r2SCAN+rVV10 run on cubic Cs₂ZnFe(CN)₆ (space group Fm3̄m, #225) finished: calculated density = 3.30 g/cc, E_hull (compound itself excluded from the hull) = 19 meV per atom, energy of cohesion = 5.44 eV/atom
PBE run on tetragonal Cu₂MoSe₄ (space group I4̄2m, #121) finished: calculated density = 4.81 g/cc, E_hull (compound itself excluded from the hull) = 9 meV per atom, energy of cohesion = 3.77 eV/atom